{"compound": "Ba3GeCl2", "space_group": "Immm", "system": "no spin", "method": "HSEsol", "density [g/cm³]": 4.36}